First-principles data

Task: estimate the r2SCAN+U result for SnNiLa₂O₆ in P2₁/c.
Answer: root-mean-square displacement of La along one axis at 298 K 0.073 Å, root-mean-square displacement of Ni along one axis at 298 K 0.066 Å, root-mean-square displacement of Sn along one axis at 298 K 0.058 Å and root-mean-square displacement of O along one axis at 298 K 0.085 Å